Simulation summary

Within rev-vdW-DF2, Si2 adsorbed on Ni/Si-terminated NiSi(111) (remark: an adsorbate's atoms are at most weakly bonded to each other) is found to have a minimum Si-Si bond length between adsorbate and surface of 2.38 angstrom, a d_min(Si–Ni), adsorbate Si to surface Ni of 2.50 angstrom and an intramolecular Si–Si bond length of the adsorbed species of 2.88 angstrom.